Simulation summary

With DFT (PBEsol), we obtain for the solute Ag on the (111) surface of Cu [Fm-3m] (unreconstructed, with the B step (close-packed, with a triangular microfacet), on the vicinal (332) surface with terraces 11.7 Å wide, one Ag per 7.6 Å of step) (remark: not checked against measurements) a binding energy to the step (from its best terrace site to its best step site, positive if it gathers at steps) of 0.16 eV, a change in the step energy per length (on moving the Ag from the terrace to the step) of -21 meV/Å, a log10 of the ratio of its best step site's occupancy to its best terrace site's (dilute Boltzmann estimate at 25 °C) of 2.7, a log10 of the ratio of its best step site's occupancy to its best terrace site's (dilute Boltzmann estimate at 200 °C) of 1.7 and a log10 of the ratio of its best step site's occupancy to its best terrace site's (dilute Boltzmann estimate at 400 °C) of 1.2. Calculations on adsorbed atomic Cl on the (0001) surface of Ru [P63/mmc] (unreconstructed, with the A step (close-packed, with a square microfacet), on the vicinal (01-19) surface with terraces 10.5 Å wide on average, between A and B steps in turn, one Cl per 8.1 Å of step) with r2SCAN+rVV10 on rescaled PBEsol geometries (remark: not checked against measurements) yield a binding energy to the step (from its best terrace site to its best step site, positive if it gathers at steps) of 0.28 eV, a change in the step energy per length (on moving the Cl from the terrace to the step) of -35 meV/Å, a log10 of the ratio of its best step site's occupancy to its best terrace site's (dilute Boltzmann estimate at 25 °C) of 4.8, a log10 of the ratio of its best step site's occupancy to its best terrace site's (dilute Boltzmann estimate at 200 °C) of 3.0 and a log10 of the ratio of its best step site's occupancy to its best terrace site's (dilute Boltzmann estimate at 400 °C) of 2.1. Calculations on the nickel impurity atom on the (111) facet of elemental rhodium [Fm-3m] (close-packed B step (triangular riser) of the non-reconstructed (332) vicinal face, 12.3 Å terrace width, Ni line density 1 per 8.0 Å of step) with DFT (PBEsol) (remark: not checked against measurements) yield a binding energy to the step (from its best terrace site to its best step site, positive if it gathers at steps) of 0.16 eV, a change in the step energy per length (on moving the Ni from the terrace to the step) of -20 meV/Å, a log10 of the ratio of its best step site's occupancy to its best terrace site's (dilute Boltzmann estimate at 25 °C) of 2.7, a log10 of the ratio of its best step site's occupancy to its best terrace site's (dilute Boltzmann estimate at 200 °C) of 1.7 and a log10 of the ratio of its best step site's occupancy to its best terrace site's (dilute Boltzmann estimate at 400 °C) of 1.2.